Computed values

Compound & Case & Method & Remark & QTAIM charge of the attacked Ti center [e] & Bader effective charge of the departing O atom [e] & Bader charge on the N atom of the molecule [e] & Bader charge q(H) of the transferred atom [e] \\
\hline
a-SrTiO$_{3}$ & reaction Ti-O + NH3 → Ti-NH2 + H-O of one molecule with one Ti-O bond, typical 1.78 Å Ti–O bond, attacked Ti bonded to 4 O, leaving O to 1 Ti and 3 Sr at angles 99°, 108°, 133° to the bond, in the product & r2SCAN+rVV10 & a learned potential made the glass; other bonds change too; the attacked bond doesn't fully break & 2.17 & -1.37 & -1.46 & 0.61 \\